Simulation summary

With DFT-HSE06, we obtain for the tetragonal LaTa2Ru3(110) surface in No. 123 (4.4-Å-thick slab) a calculated electronic band gap of 0.00 eV.
With DFT-r2SCAN, we obtain for a film, in (100) orientation, of CaPdNiP2 (slab thickness of about 8 Å) a calculated electronic band gap of 0.00 eV.
With DFT-HSE06, we obtain for the orthorhombic ScPtGe(001) surface in No. 62 (3.7-Å-thick slab) a calculated electronic band gap of 0.00 eV.
Calculations on the tetragonal Pd2NiAu(110) surface in No. 123 (7.9-Å-thick slab) with DFT-HSE06 yield a calculated electronic band gap of 0.00 eV.
Calculations on the tetragonal Ti4AgAl5(110) surface in No. 123 (6.0-Å-thick slab) with vdW-DF3-opt1 yield a calculated electronic band gap of 0.00 eV.
With DFT-HSE06, we obtain for the orthorhombic BaAu2SnS4(010) surface in No. 23 (7.7-Å-thick slab) a calculated electronic band gap of 2.95 eV.
With DFT-PBEsol, we obtain for the aragonite calcium carbonate(001) surface in No. 62 (11.9-Å-thick slab) a calculated electronic band gap of 4.15 eV.
With DFT (LDA), we obtain for the monoclinic Ba2Bi2S5(110) surface in No. 12 (9.7-Å-thick slab) a calculated electronic band gap of 1.30 eV.